DFT results

When V4Au2CN in P-3m1 is calculated with PET-OMAD-S (machine-learned potential), the elastic constant C44 is 85.45 GPa, the Poisson's ratio (Hill average) is 0.315, the longitudinal speed of sound in a polycrystal is 5.367 km/s, the transverse speed of sound in a polycrystal is 2.792 km/s and the elastic Debye temperature is 406.4 K.

We ran HSE on MgLaCuGa in F-43m and found that its elastic constant C44 is 28.28 GPa, its Poisson's ratio (Hill average) is 0.301, its longitudinal speed of sound in a polycrystal is 4.099 km/s, its transverse speed of sound in a polycrystal is 2.188 km/s and its elastic Debye temperature is 261.1 K.

We ran PET-MAD-S 1.6 (machine-learned potential) on In$_{2}$Al$_{3}$P$_{2}$As$_{3}$ in R3m and found that its elastic constant C44 is 31.41 GPa, its Poisson's ratio (Hill average) is 0.273, its Vickers hardness (empirical estimate) is 5.366 GPa, its longitudinal speed of sound in a polycrystal is 5.248 km/s, its transverse speed of sound in a polycrystal is 2.934 km/s and its elastic Debye temperature is 337.0 K.

When MoRh$_{5}$ in P-62m is calculated with PET-OMAD-S (machine-learned potential), the elastic constant C44 is 123.0 GPa, the Poisson's ratio (Hill average) is 0.306, the longitudinal speed of sound in a polycrystal is 6.218 km/s, the transverse speed of sound in a polycrystal is 3.289 km/s and the elastic Debye temperature is 457.9 K.